Calculated properties

compound & case & functional & remark & C_Q(¹¹⁵In) [MHz] \\
\hline
amorphous In-Ga-Zn-O (In:Ga:Zn = 3:2:1) & In atom (bonded to 5 O at 2.01 to 2.35 Å), quenched structure 4, no defects & HSE06 on r2SCAN geometries & such values missed their lab check, which had only other elements; a learned potential made the glass & 92 \\